Computed values

r2SCAN predicts that Tl6WO12 (space group R-3) has an energy of formation of -1.1 eV/atom.
r2SCAN gives OsReO6 (space group P4/mmm) an energy of formation of -1.4 eV/atom.
r2SCAN predicts that monoclinic Ca6La6O3(BO3)8 (space group Cm) has an energy of formation of -3.3 eV/atom.
r2SCAN gives trigonal Mg2Ti4C3O3 (space group P-3m1) an energy of formation of -2.0 eV/atom.
r2SCAN+rVV10 predicts that tetragonal Li11Cd7Sn2As8 (space group P-4m2) has an energy of formation of -0.5 eV/atom.
r2SCAN predicts that BaRhSi (space group Pnma) has an energy of formation of -0.7 eV/atom.
r2SCAN predicts that cubic Li2PdSn (space group Fm-3m) has an energy of formation of -0.4 eV/atom.
HSE06 predicts that rhombohedral K2SnAs2O6 (space group R-3m) has an energy of formation of -1.6 eV/atom.
HSE06 predicts that hexagonal LiBeP (space group P63/mmc) has an energy of formation of -0.6 eV/atom.
r2SCAN predicts that tetragonal Be2ThF8 (space group I-4m2) has an energy of formation of -3.9 eV/atom.
LDA gives monoclinic BiSiB3O8 (space group P21/c) an energy of formation of -2.6 eV/atom.
r2SCAN+rVV10 gives La2IrAs (space group R-3m) an energy of formation of -1.1 eV/atom.
r2SCAN+rVV10 predicts that K2CuBAs2 (space group C2/m) has an energy of formation of -0.1 eV/atom.
r2SCAN gives BaAl4Te7 (space group Pmn21) an energy of formation of -0.8 eV/atom.
HSE06+D3 predicts that GaSeCl (space group P3m1) has an energy of formation of -1.0 eV/atom.
r2SCAN gives LaMg2Si2 (space group I4/mmm) an energy of formation of -0.5 eV/atom.
r2SCAN predicts that rhombohedral LiPt2Zn (space group R3m) has an energy of formation of -0.5 eV/atom.
r2SCAN+rVV10 predicts that RbI3Cl2 (space group P21/m) has an energy of formation of -0.9 eV/atom.
r2SCAN predicts that tetragonal ordered AgCd0.5Zn0.5 (space group P4/mmm) has an energy of formation of -0.1 eV/atom.
r2SCAN predicts that hexagonal Ce3Ni2Al3B (space group P-62m) has an energy of formation of -0.3 eV/atom.
PBEsol predicts that rhombohedral LiPd2Cu (space group R-3m) has an energy of formation of -0.2 eV/atom.
r2SCAN+rVV10 gives rhombohedral Ac2GeI2 (space group R-3m) an energy of formation of -1.5 eV/atom.
r2SCAN predicts that orthorhombic ScCuBe4 (space group Cmmm) has an energy of formation of -0.2 eV/atom.
r2SCAN+rVV10 gives monoclinic Pb2SnClF5 (space group Cm) an energy of formation of -2.4 eV/atom.
r2SCAN gives orthorhombic YCuS2 (space group Pnma) an energy of formation of -1.6 eV/atom.
r2SCAN+rVV10 gives monoclinic CaHBO3 (space group P21) an energy of formation of -2.6 eV/atom.
r2SCAN+rVV10 gives orthorhombic CdTlSb (space group Pnma) an energy of formation of -0.1 eV/atom.
r2SCAN gives LiPdIn4 (space group Pmma) an energy of formation of -0.3 eV/atom.
HSE06+D3 gives trigonal YCuTe2 (space group P3m1) an energy of formation of -1.1 eV/atom.
r2SCAN+rVV10 predicts that tetragonal thallium bismuth sulfide (TlBiS2) (space group I41/amd) has an energy of formation of -0.4 eV/atom.
r2SCAN predicts that antiperovskite Ce3AlN (space group Pm-3m) has an energy of formation of -0.9 eV/atom.
r2SCAN gives cubic Ba8HfSn7O24 (space group Pm-3m) an energy of formation of -2.6 eV/atom.